## the C11b MoSi2(110) / 4 atomic planes of hcp Ru(0001) / C11b MoSi2(110) junction, listed from the bottom up, matched at 1:3:1 surface cells, strained by up to 2.4%, close-packed rows parallel
RPBE results
remark: the same calculation in r2SCAN missed its lab check; an idealized interface
work of adhesion (between the Ru and the upper MoSi2): 3.91 J/m²

## Mo-terminated A15 Mo3Si(001) / 4 atomic planes of hcp Ru(0001) / Mo-terminated A15 Mo3Si(001) junction, bottom-to-top order, 4:15:4 commensurate interface supercell (surface cells per layer), max. strain 1.4%, layer-to-layer twist of close-packed rows 14°, then 14°
r²SCAN results
remark: this method missed its lab check; an idealized interface
work of adhesion (between the Ru and the upper Mo3Si): 3.67 J/m²

## the coincidence interface of Si-terminated CoSi2(111) with Ru(0001), matched at 7:13 surface cells, rotated by 5.2°, Ru strained by 2% and 2%
r²SCAN+rVV10 results
remark: the same calculation in r2SCAN missed its lab check; an idealized interface
work of adhesion: 4.47 J/m²

## interface between fcc Ir(111) and MnP-type PtSi(010), sequence from the lowest layer up, 15:3 near-coincidence of surface cells, strains within 2.9%, 4° rotation between one crystal's close-packed rows and the next's
r²SCAN results
remark: this method missed its lab check; an idealized interface
work of adhesion (between the lower Ir and the upper PtSi): 3.65 J/m²

## L12 Al3Sc(111) / C11b MoSi2(110) junction, sequence from the lowest layer up, 4:7 near-coincidence of surface cells, strains within 1.8%, 10° rotation between one crystal's close-packed rows and the next's
RPBE results
remark: the same calculation in r2SCAN missed its lab check; an idealized interface
work of adhesion (between the lower Al3Sc and the upper MoSi2): 2.05 J/m²

## MnP-type PtSi(010) / N-terminated rock-salt TiN(111) (7 atomic planes) / MnP-type PtSi(010) junction, bottom-to-top order, 3:13:3 commensurate interface supercell (surface cells per layer), max. strain 2.8%, layer-to-layer twist of close-packed rows 1°, then 1°
RPBE results
remark: the same calculation in r2SCAN missed its lab check; an idealized interface; a lower structure may exist
work of adhesion (between the TiN and the upper PtSi): 1.51 J/m²

## interface between fcc Al(111) and MnP-type NiSi(010), sequence from the lowest layer up, 4:1 near-coincidence of surface cells, strains within 2.2%, 14° rotation between one crystal's close-packed rows and the next's
r²SCAN results
remark: this method missed its lab check; an idealized interface
work of adhesion (between the lower Al and the upper NiSi): 2.56 J/m²

## fcc Cu(111) / 7 atomic planes of N-terminated WC-type TaN(0001) / fcc Cu(111) junction, stack listed bottom to top, 4:3:4 surface unit cells, maximum strain 0.4%, twist between close-packed rows of successive crystals 30° then 30°, leads twinned
r²SCAN results
remark: this method missed its lab check; an idealized interface
work of adhesion (between the TaN and the upper Cu): 2.37 J/m²